First-principles data

Compound; Symmetry; Case; Theory; Result
Ge4SeS3; P-1; As on S's site, an ordered alloy, on the 2i site with 3 Ge neighbours at a mean 2.44 Å; r2SCAN+rVV10; "distance between As and its nearest neighbor Se in the +1 charge state 2.53 angstrom; As dopant offset from the lattice site at q = +1 0.60 angstrom; distance between As and its nearest neighbor Ge in the -1 charge state 2.51 angstrom; As dopant offset from the lattice site at q = -1 0.20 angstrom"
α-Bi2Se3; -; point defect As(Se), Wyckoff 6c, CN = 3 (Bi), d_avg = 2.85 Å; HSE; "distance between As and its nearest neighbor Se in the +5 charge state 2.38 angstrom; As dopant offset from the lattice site at q = +5 1.69 angstrom; distance between As and its nearest neighbor Bi in the -1 charge state 2.78 angstrom; As dopant offset from the lattice site at q = -1 0.19 angstrom"